Computed values

We ran HSE06 on CaHgC<sub>4</sub>N<sub>4</sub>S<sub>4</sub> in I-4 (remark: doubtful: it includes the strain energy of another functional's geometry) and found that its ΔH<sub>f</sub> is -0.1 eV/atom. We ran optB88-vdW on Si<sub>5</sub>C in Imm2 (remark: doubtful: it includes the strain energy of another functional's geometry) and found that its ΔH<sub>f</sub> is 0.1 eV/atom. We ran AM05 on Zr4SbC2As in P-6m2 and found that its ΔH<sub>f</sub> is -1.0 eV/atom. We ran HSE06 on NaCl-type gallium mononitride (remark: doubtful: it includes the strain energy of another functional's geometry) and found that its ΔH<sub>f</sub> is -0.1 eV/atom. Measurements on GaN (P63mc) find a formation enthalpy of -160 kJ/mol. When CsRhSe2 in R-3m is calculated with vdW-DF3-opt2, the ΔH<sub>f</sub> is -0.7 eV/atom. We ran PET-OMat-S (machine-learned potential) on Hf3ZrCN3 in I4mm and found that its ΔH<sub>f</sub> is -1.6 eV/atom. We ran RPA@r²SCAN on half-Heusler SnPdTi in F-43m and found that its ΔH<sub>f</sub> is -0.7 eV/atom. We ran HSE06 on Ta4Ti2C3 in P3m1 (remark: doubtful: it includes the strain energy of another functional's geometry) and found that its ΔH<sub>f</sub> is -0.8 eV/atom. When Bi<sub>4</sub>Se<sub>4</sub>IBr<sub>3</sub> in Cm is calculated with HSE06+D3(BJ), the ΔH<sub>f</sub> is -0.7 eV/atom. When PtHfSr<sub>2</sub>O<sub>6</sub> in C2/m is calculated with r²SCAN+D3(BJ)-ATM, the ΔH<sub>f</sub> is -2.7 eV/atom. We ran PBEsol on In3GaAs2Bi2 in Pmm2 and found that its ΔH<sub>f</sub> is 0.0 eV/atom. When HgSn<sub>5</sub>Se<sub>6</sub> in C2/m is calculated with PBEsol, the ΔH<sub>f</sub> is -0.4 eV/atom. When GaCdBa in P6<sub>3</sub>/mmc is calculated with PET-OMAD-S (machine-learned potential), the ΔH<sub>f</sub> is -0.3 eV/atom. We ran BEEF-vdW on Ti2Pd3Ag in P4mm and found that its ΔH<sub>f</sub> is -0.4 eV/atom. When MgBaTe<sub>2</sub> in Cmcm is calculated with AM05 (remark: doubtful: it includes the strain energy of another functional's geometry), the ΔH<sub>f</sub> is -1.3 eV/atom. We ran mBEEF on Al<sub>4</sub>Ga<sub>3</sub>Sr<sub>2</sub>Si in P-4m2 (remark: doubtful: it includes the strain energy of another functional's geometry) and found that its ΔH<sub>f</sub> is -0.3 eV/atom. When SnLiCsBr<sub>4</sub>Cl<sub>2</sub> in C2 is calculated with rev-vdW-DF2, the ΔH<sub>f</sub> is -1.4 eV/atom. We ran LDA on Sc<sub>2</sub>SbSe in R3m and found that its ΔH<sub>f</sub> is -1.3 eV/atom. We ran HSE06 on IrTi<sub>3</sub>Sc<sub>2</sub> in R-3m and found that its ΔH<sub>f</sub> is -0.4 eV/atom. When Sr<sub>4</sub>Ag<sub>3</sub>LiAs<sub>4</sub> in I-42m is calculated with r2SCAN, the ΔH<sub>f</sub> is -0.9 eV/atom. When ZnSr<sub>2</sub>O<sub>2</sub>I<sub>2</sub> in C2/m is calculated with LDA (remark: doubtful: it includes the strain energy of another functional's geometry), the ΔH<sub>f</sub> is -2.3 eV/atom. We ran r2SCAN on YBa in P-6m2 and found that its ΔH<sub>f</sub> is 0.3 eV/atom. We ran PBEsol on NiPd<sub>2</sub>PtGe<sub>2</sub> in P-4m2 and found that its ΔH<sub>f</sub> is -0.5 eV/atom. When Nb<sub>2</sub>Hf<sub>3</sub>Sc in P-62m is calculated with HSE06 (remark: doubtful: it includes the strain energy of another functional's geometry), the ΔH<sub>f</sub> is 0.1 eV/atom.